Simulation summary

Ti3Ru2Ag (P4/mmm) was studied in r2SCAN meta-GGA, where its principal component of the electric field gradient at the ruthenium site equals 0.74 ×10²¹ V/m², its Ru quadrupolar asymmetry parameter ηQ equals 0.00, its magnitude of e²qQ/h at the Ru site equals 8.28 MHz, its highest nuclear quadrupole resonance frequency of ruthenium equals 2.48 MHz, its principal component of the electric field gradient at the silver site equals 0.61 ×10²¹ V/m² and its Ag quadrupolar asymmetry parameter ηQ equals 0.00.

Within r2SCAN meta-GGA, tetragonal EuGdMg2 (P4/mmm, No. 123) is found to have a principal component of the electric field gradient at the europium site of -5.45 ×10²¹ V/m², a Eu quadrupolar asymmetry parameter ηQ of 0.07, a magnitude of e²qQ/h at the Eu site of 119 MHz, a highest nuclear quadrupole resonance frequency of europium of 35.7 MHz, a principal component of the electric field gradient at the gadolinium site of 5.73 ×10²¹ V/m² and a Gd quadrupolar asymmetry parameter ηQ of 0.15.

Within r2SCAN meta-GGA, BaPdAl3 (I4mm) is found to have a principal component of the electric field gradient at the barium site of 5.00 ×10²¹ V/m², a Ba quadrupolar asymmetry parameter ηQ of 0.00, a magnitude of e²qQ/h at the Ba site of 28.6 MHz, a highest nuclear quadrupole resonance frequency of barium of 14.3 MHz, a principal component of the electric field gradient at the palladium site of -2.35 ×10²¹ V/m² and a Pd quadrupolar asymmetry parameter ηQ of 0.00.

Ba2Ge3Si (Fmmm) was studied in r2SCAN meta-GGA, where its principal component of the electric field gradient at the silicon site equals 0.43 ×10²¹ V/m² and its Si quadrupolar asymmetry parameter ηQ equals 0.42.

monoclinic LaWO4F (C2/m, No. 12) was studied in r2SCAN meta-GGA, where its principal component of the electric field gradient at the fluorine site equals 1.83 ×10²¹ V/m² and its F quadrupolar asymmetry parameter ηQ equals 0.94.

Within r2SCAN+rVV10, monoclinic Ag2CuSnSe3S (Cm, No. 8) is found to have a principal component of the electric field gradient at the tin site of -0.90 ×10²¹ V/m², a Sn quadrupolar asymmetry parameter ηQ of 0.86, a principal component of the electric field gradient at the sulfur site of 10.4 ×10²¹ V/m², a S quadrupolar asymmetry parameter ηQ of 0.20, a magnitude of e²qQ/h at the S site of 17.4 MHz and a highest nuclear quadrupole resonance frequency of sulfur of 8.76 MHz.

Within r2SCAN meta-GGA, orthorhombic BaPd6In6 (Immm, No. 71) is found to have a principal component of the electric field gradient at the barium site of -4.63 ×10²¹ V/m², a Ba quadrupolar asymmetry parameter ηQ of 0.65, a magnitude of e²qQ/h at the Ba site of 26.4 MHz and a highest nuclear quadrupole resonance frequency of barium of 14.1 MHz.

trigonal TiCo3Ga2 (P-3m1, No. 164) was studied in r2SCAN meta-GGA, where its principal component of the electric field gradient at the titanium site equals -0.23 ×10²¹ V/m², its Ti quadrupolar asymmetry parameter ηQ equals 0.88, its magnitude of e²qQ/h at the Ti site equals 1.36 MHz and its highest nuclear quadrupole resonance frequency of titanium equals 0.267 MHz.

trigonal LiAc3B2O8 (P-3m1, No. 164) was studied in r2SCAN meta-GGA, where its principal component of the electric field gradient at the lithium site equals -0.13 ×10²¹ V/m², its Li quadrupolar asymmetry parameter ηQ equals 0.00, its magnitude of e²qQ/h at the Li site equals 0.125 MHz, its highest nuclear quadrupole resonance frequency of lithium equals 0.063 MHz, its principal component of the electric field gradient at the boron site equals -0.49 ×10²¹ V/m² and its B quadrupolar asymmetry parameter ηQ equals 0.00.

Within r2SCAN meta-GGA, orthorhombic Y2Cu3Si (Pmm2, No. 25) is found to have a principal component of the electric field gradient at the silicon site of 3.16 ×10²¹ V/m² and a Si quadrupolar asymmetry parameter ηQ of 0.48.

Within r2SCAN meta-GGA, HfTi3Pd2 (P4mm) is found to have a principal component of the electric field gradient at the hafnium site of 4.98 ×10²¹ V/m², a Hf quadrupolar asymmetry parameter ηQ of 0.00, a magnitude of e²qQ/h at the Hf site of 406 MHz and a highest nuclear quadrupole resonance frequency of hafnium of 87.0 MHz.

monoclinic PtGa2I4Cl4 (C2/m, No. 12) was studied in r2SCAN+rVV10, where its principal component of the electric field gradient at the gallium site equals 7.64 ×10²¹ V/m², its Ga quadrupolar asymmetry parameter ηQ equals 0.52, its magnitude of e²qQ/h at the Ga site equals 31.6 MHz, its highest nuclear quadrupole resonance frequency of gallium equals 16.5 MHz, its principal component of the electric field gradient at the iodine site equals -62.8 ×10²¹ V/m² and its I quadrupolar asymmetry parameter ηQ equals 0.41.